Simulation summary

Cr2Mn in P-3m1, (10-11)-oriented surface, 9.9 Å slab; DFT-PBEsol; surface formation energy: 3.71 J/m²
CaZn2Sn2 in P4/nmm, neutral zinc-site vacancy (5-fold site), 30-atom supercell; DFT-PBEsol; electronic density of states near the Fermi level (within about 0.4 eV): 0.279 states/eV per atom
CoNi in P-6m2, (11-20) surface, 7.4 Å film; EAM (force field); surface formation energy: 2.15 J/m²
HfSn2Pt2S10 in P3m1, neutral sulfur on the platinum site (site 2 of 2), 45-atom cell, chemical potentials of the pure elements; DFT (r2SCAN) (remark: doubtful: it includes the strain energy of another functional's geometry); defect formation enthalpy ΔHf: 3.13 eV
SnPb5O8 in P2/m; DFT (r2SCAN); theoretical density: 9.231 g/cm^3; mean distance to the closest neighbouring atom: 2.194 Å; a: 6.908 Å; lattice constant b: 3.380 Å; c-axis lattice parameter: 9.882 Å; β (conventional cell): 90.65 °
CuV2O6 in P-1, (110)-oriented surface, 12.8 Å slab; DFT-PBEsol; E_vac − E_CBM: 7.40 eV
NaInSb in P1, neutral In vacancy (9-fold site), 36-atom cell; DFT (r2SCAN); average displacement of first-nearest-neighbor atoms away from the defect site: -0.379 Å; maximum host-atom displacement: 1.978 Å
LiPVO4F in P-1; HSE12s (remark: doubtful: differences from other cells or methods may come from unequal k-meshes, smearings or other settings); maximum local spin moment: 1.680 μB